Simulation summary

- InGaSe2 in C2/m: HSE12 theoretical E$_{g}$ (direct) 1.798 eV
- CsZnI3 in C2/m, (110) surface, 8.2 Å film: HSE06 theoretical E$_{g}$ (direct) 4.538 eV
- FrAgS in Cmcm: LDA theoretical E$_{g}$ (direct) 1.713 eV
- Cu2ZnCl4 in I-42m, (101) surface, 9.5 Å film: SOGGA theoretical E$_{g}$ (direct) 1.665 eV